First-principles data

| formula | space group | system | method | remark | result |
|---|---|---|---|---|---|
| TiWP2 | P-3m1 | - | MACE-MPA-0 (machine-learned potential) | without LO-TO splitting | highest zone-center phonon frequency 427 cm⁻¹ |
| Nb5Ru | P4/mmm | - | SevenNet-l3i5 (machine-learned potential) | without LO-TO splitting | highest zone-center phonon frequency 206 cm⁻¹ |
| ScTiS | P4/nmm | - | HISS | - | net magnetic moment 0.30 μB per atom |
| TaNbCu3Al3 | P4mm | (001) biaxial strain, ε = +1.5% | DFT-PBEsol | - | density of states within about 0.2 eV of the Fermi level 0.529 states/eV per atom; energy relative to the unstrained cell 4.047 meV/atom; mean in-plane stress, positive in tension 2.925 GPa |
| ScInS2 | P6_3/mmc | - | PBEsol+D3(BJ)-ATM | - | volume 20.6 Å³ per atom |
| MgZn3Te4 | P-43m | (110) biaxial strain, ε = +3% | DFT-PBEsol | - | volume 30.3 Å³ per atom |
| Rb2BaCd2O4 | C2/m | - | MACE-MPA-0+D3(BJ) (machine-learned potential) | - | formation energy -1.60 eV per atom |
| ZrTi2VGe2 | P4mm | - | PET-OMat-S (machine-learned potential) | - | shear modulus (Hill average) 47.22 GPa; Young's modulus (Hill average) 125.4 GPa; elastic constant C11 140.7 GPa; elastic constant C12 115.2 GPa; elastic constant C13 88.42 GPa; elastic constant C33 246.5 GPa |
| ZrPtPdAu | Pmmm | - | vdW-DF-cx | - | volume 16.7 Å³ per atom |
| TiNbCoSi2 | I-4m2 | at a pressure of 7.5 GPa | DFT (LDA) | - | density of states within about 0.2 eV of the Fermi level 1.078 states/eV per atom; spin polarisation near the Fermi level 8.10 %; largest spin moment on one atom 0.794 μB |
| Rh3Pt | I4/mmm | - | DFT-r2SCAN | - | resistivity times mean free path, ρλ (in the basal plane) 3.523 10⁻¹⁶ Ω m²; resistivity times mean free path, ρλ (along c) 3.981 10⁻¹⁶ Ω m² |
| Ge2Sn | P4/nmm | - | MACE-MPA-0 (machine-learned potential) | - | volume 22.8 Å³ per atom |
| Li4AgAu3Te4 | C2/m | - | DFT-PBEsol | - | bulk modulus 24 GPa |
| CaLaRh2 | Fm-3m | - | DFT-PBEsol | - | bulk modulus 90 GPa |
| CsSnF2Br | Cm | +0.75% axial strain in the [010] direction | DFT-PBEsol | - | lowest optical phonon at the zone centre (negative if imaginary) 45.89 cm⁻¹; mean electronic relative permittivity 3.270; long-wavelength refractive index (mean over directions) 1.808 |
| RbScTe2 | P6_3/mmc | (0001) biaxial strain, ε = +1.6% | MS2 | - | volume 34.8 Å³ per atom |